DFT results

Formula & Space group & System & Theory & Remark & Result \\
\hline
interstitial fluorine in amorphous indium gallium zinc oxide (In:Ga:Zn = 1:1:2) & - & at a site where it rests at charge -1 as a fluoride ion, with F bonded to Zn at 2.18 Å, Zn at 2.19 Å, In at 2.35 Å, Zn at 2.37 Å, Fermi level at the conduction band minimum, against ½F2 & HISS & a learned potential made the glass; not checked against measurements; one site in one model & defect formation energy, q = -1 -3.68 eV \\
Al$_{3}$InP$_{4}$ & P-43m, no. 215 & tungsten replacing indium, ordered alloy & DD-RSH-CAM & - & closest tungsten–phosphorus distance, charge state -1 2.44 Å; Δr(W) from the lattice site, q = -1 0.00 Å \\